Simulation summary

r2SCAN on r2SCAN+rVV10 geometries predicts that a surface Cu atom (bonded to H and 8 Cu, and to Si of the adsorbate; 0.1 Å above the adsorbate-free surface's top heavy atom; one of 2 alike) beside the adsorbed product of the step SiH2Cl2 → SiH2Cl* + Cl* on clean Cu(100) (coverage 0.99 per nm²) (remark: the product may have lower forms) has a Q$_{Bader}$ of Cu (ground state) of 0.06 e and a Cu Bader charge (core-hole state, incl. hole charge) of 0.55 e.